Simulation summary

At the r2SCAN meta-GGA level, an hcp Re bicrystal boundary of symmetric tilt type, GB plane (30-34), tilt axis [1-210] (remark: may depend on the cell's size) shows a shortest Re-Re distance of 2.51 Å.